First-principles data

1. BaCa2Mg (P4mm), (110) surface, 11.6 Å film: optPBE-vdW (remark: doubtful) density of states within about 0.2 eV of the Fermi level 1.401 states/eV per atom
2. WC-type zirconium monotelluride, substitutional sodium impurity at the zirconium site (NaZr), 1 in 18: r2SCAN substitution energy 1.21 eV
3. Hf4Ru7Ge6 (Im-3m), neutral Ru-on-Hf antisite, 34-atom cell, from the pure elements: HSE06 (remark: doubtful: it includes the strain energy of another functional's geometry) formation energy 4.47 eV
4. Nb5TiC6 (C2/m), neutral C vacancy (site 2 of 2), 36-atom cell: r2SCAN density of states within about 0.4 eV of the Fermi level 0.329 states/eV per atom
5. K2PdF6 (P-3m1), neutral Pd interstitial, 27-atom cell, from the pure elements: LDA (remark: doubtful: it includes the strain energy of another functional's geometry) formation energy 1.67 eV
6. Zn2In2S5, neutral zinc monovacancy (VZn) (site 2 of 2) in a sheet, 36-atom cell, from the pure elements: PBEsol formation energy 0.99 eV
7. AgAuPdSn (P3m1), (11-20) surface, 9.2 Å film: PBEsol density of states within about 0.2 eV of the Fermi level 0.412 states/eV per atom
8. UCo(110) slab (I2_13, #199), 13.2 Å film: SOGGA work function 3.44 eV